DFT results

[RPBE//rev-vdW-DF2] N atom adsorbed on Ru(0001) at a N precoverage of 5.9 nm⁻², surface cell area 1.02 nm² (remark: the same calculation in rev-vdW-DF2 missed its lab check on clean surfaces): formation energy ΔEf with respect to gaseous NH₃ and H₂ = 1.10 eV, change in adsorption energy relative to the clean surface (positive = weaker binding) = 1.04 eV
[transition-state theory on HSE06-D3(BJ)//r2SCAN+rVV10] amorphous Si3N4 with 4.3 F and 4.3 NH per nm², reaction F* + Hf(NMe2)4 → NMe2* + HfF(NMe2)3 (Hf(NMe2)4 = tetrakis(dimethylamido)hafnium), 1.16 nm² cell, gas at 10 Pa (remark: r2SCAN+rVV10 missed its lab check on sticking probabilities; its edge-sharing tetrahedra may be unusually reactive; one patch of a glass that a learned potential made; the slab has a lower form; with estimated vibrations): log10 of the first-order rate constant for reaction of the adsorbed species, in s⁻¹, at 250 °C = 2.7
[B2GP-PLYP-D3(BJ)//ωB97X-D3(BJ)] gaseous Ta(OH)2, name: dihydroxotantalum (remark: not checked against measurements; spin-contaminated): E(neutral) − E(anion) at the anion's equilibrium geometry = 0.56 eV
[DD-PBE0 on r2SCAN+rVV10 geometries] perovskite SrTiO₃ with 1 W substituting for Ti and 1 Sr vacancy per 8 formula units, lowest arrangement found, stress-free, space group R3 (remark: not checked against measurements): theoretical bandgap energy = 3.11 eV